| Crystal | Symmetry | System | Theory | Remark | Result | measured |
|---|---|---|---|---|---|---|
| defect chalcopyrite ZnGa2S4 | I-4 | - | PET-OMAD-S+D3(BJ) (machine-learned potential) | - | volume 19.6 Å³ per atom | - |
| Au₆SnSb | Pmm2 | with the lattice vectors of Cu₆SnSb | LDA | - | density of states within about 0.2 eV of the Fermi level 0.226 states/eV per atom | - |
| CaRu2PAs | I4mm | - | PBEsol | - | energy of formation -0.82 eV per atom | - |
| LuGa3O6 | R3 | - | PBE | - | volume 11.0 Å³ per atom | - |
| TiPdSi₂ | Pmc2₁ | - | PBE | - | density of states within about 0.2 eV of the Fermi level 0.441 states/eV per atom | - |
| molybdenum | - | - | PBEsol | - | elastic constant C44 111.7 GPa | C44 106.8 GPa (bcc, single crystal, 298 K, adiabatic) |
| Ga4NPAs2 | R3m | - | r2SCAN | - | lattice constant a 3.786 Å; lattice constant c 37.09 Å; density 5.125 g/cm³; mean distance to the nearest neighbour 2.242 Å | - |
| LuScSi₂O₇ | C2 | +0.8% isotropic strain within the (010) plane | PBEsol | doubtful: the differences between the cells may be largely numerical noise or rounding | mean electron mass 2.18 electron masses | - |
| ZrSi3C2Ge2 | P3m1 | at 5 GPa | PBEsol | - | change in volume -3.531 % | - |
| PtNiSi | F4̄3m | - | PBEsol | - | lowest optical phonon at the zone centre (negative if imaginary) 191.4 cm⁻¹ | - |
| CaMg₂PBi | P3m1 | +3.6% isotropic strain within the (112̄0) plane | MACE-MPA-0+D3(BJ) (machine-learned potential) | - | volume 25.6 Å³ per atom | - |
| RuCoNi | P21/m | +0.5% biaxial strain in the (100) plane | PBE | - | density of states within about 0.2 eV of the Fermi level 1.446 states/eV per atom; spin polarisation near the Fermi level -16.67 %; largest spin moment on one atom 1.101 μB | - |
| antiperovskite Sc₃SnC | - | - | PBEsol | - | volume 18.0 Å³ per atom | - |
| ordered AlSe₀.₇₅S₀.₂₅ | P3m1 | - | GW (G₀W₀@PBEsol) | - | calculated smallest direct gap 3.285 eV | - |
| Sn6SSe2Te3 | C2/m | - | LDA | - | energy of formation -0.32 eV per atom | - |
| La₂Co₂I | P6̄m2 | - | PET-OMat-S (machine-learned potential) | - | shear modulus (Hill average) 24.77 GPa; Young's modulus (Hill average) 63.92 GPa; elastic constant C11 93.83 GPa; elastic constant C12 44.18 GPa; elastic constant C13 21.49 GPa; elastic constant C33 96.75 GPa | - |
| Fe₃Co₃Ga₂C | P4mm | at 3 GPa | rSCAN | - | density of states within about 0.2 eV of the Fermi level 0.555 states/eV per atom; spin polarisation near the Fermi level -16.25 %; largest spin moment on one atom 2.779 μB | - |
| Ca₃O₂Se | I4/mmm | - | PBEsol | - | hole mass (harmonic mean over directions) 0.388 m_e | - |
| Cs₂SnGeCl₆ | P4/m | - | MACE-MPA-0 (machine-learned potential) | - | volume 33.2 Å³ per atom | - |
| LuInGa₂O₆ | P3̄m1 | - | HSE06@PBE | - | calculated band gap 3.68 eV | - |
| In4Se3S | P3m1 | - | r2SCAN+D3(BJ) | - | mean electron mass 0.13 electron masses | - |
| antifluorite dirhodium phosphide | - | - | MACE-MPA-0 (machine-learned potential) | - | lowest optical phonon at the zone centre (negative if imaginary) 252.8 cm⁻¹ | - |
| NbWMo2 | Fm-3m | - | PBEsol | without LO-TO splitting | top optical phonon 251 cm⁻¹ | - |
| RbK2Ni2F7 | I4/mmm | - | PBE+U | - | energy of formation -2.71 eV per atom | - |